formula  symmetry  method  result  observed
Cu2MnTeO6  R3  HSE06  theoretical least direct gap 0.07 eV  -
BaLaAgSeS2  Cmcm  HSE06  theoretical least direct gap 2.71 eV; theoretical band gap with spin-orbit coupling 2.49 eV  -
ScPuO4  R-3m  HSE06  theoretical least direct gap 2.99 eV  -
rubidium ozonide  P21  HSE06  theoretical least direct gap 3.40 eV  -
Cu2NiV3(PO4)6  P1  r2SCAN+U  theoretical least direct gap 0.21 eV  -
KScS4  P4/nbm  HSE06  theoretical least direct gap 1.93 eV; theoretical band gap with spin-orbit coupling 1.57 eV  -
Rb2BiMoO4(PO4)  Ibca  HSE06  theoretical least direct gap 4.91 eV; theoretical band gap with spin-orbit coupling 4.42 eV; theoretical least direct gap with spin-orbit coupling 4.56 eV  -
RuHCl5  C2/c  HSE06  theoretical least direct gap 1.94 eV  -
C16H15NO8  P-1  r2SCAN+rVV10  theoretical least direct gap 2.43 eV  -
Ni2PdTiO6  R3  r2SCAN+U  theoretical least direct gap 1.28 eV  -
CaFeSnF6  P42nm  HSE06  theoretical least direct gap 4.08 eV; theoretical band gap with spin-orbit coupling 3.98 eV  -
LiCrCl4  Imma  HSE06  theoretical least direct gap 3.51 eV  -
K2AgVCl6  I4/m  r2SCAN+U+rVV10  theoretical least direct gap 1.57 eV  -
Ba2CeMoO6  I4/m  HSE06  theoretical least direct gap 1.31 eV  -
BaTaH7  P21  HSE06  theoretical least direct gap 2.05 eV; theoretical band gap with spin-orbit coupling 2.00 eV; theoretical least direct gap with spin-orbit coupling 2.04 eV  -
MgSnSb2  I-42d  HSE06  theoretical least direct gap 1.03 eV; theoretical band gap with spin-orbit coupling 0.81 eV; theoretical least direct gap with spin-orbit coupling 0.81 eV  -
NaCd(BF4)F2  C2  HSE06  theoretical least direct gap 7.13 eV; theoretical band gap with spin-orbit coupling 6.31 eV  -
dicalcium stannate  Pccn  HSE06  theoretical least direct gap 4.80 eV; theoretical band gap with spin-orbit coupling 4.77 eV; theoretical least direct gap with spin-orbit coupling 4.80 eV  Ca2SnO4 (Pbam): band gap 5.05 eV
SrSi(PO4)2  C2/m  HSE06  theoretical least direct gap 7.64 eV; theoretical band gap with spin-orbit coupling 7.49 eV  -
RbKTeO3  P-3  r²SCAN  theoretical least direct gap 4.09 eV; theoretical band gap with spin-orbit coupling 3.90 eV  -
K2NaGaAs2  Ibam  HSE06  theoretical least direct gap 1.70 eV; theoretical band gap with spin-orbit coupling 1.66 eV  -
C20H16Br2CuN8S2  P-1  HSE06  theoretical least direct gap 2.88 eV  -
Li6VAt8  Fm-3m  r2SCAN+rVV10  theoretical least direct gap 2.17 eV; theoretical band gap with spin-orbit coupling 2.02 eV  -
Li2B2S7  C2/c  HSE06  theoretical least direct gap 3.39 eV; theoretical band gap with spin-orbit coupling 3.23 eV  -